Calculated properties

Q: What does DFT-PBEsol give for HfNb₂IrO₈ [Cmmm] (remark: without LO-TO splitting)?
A: The highest Γ-point phonon frequency is 754 cm-1.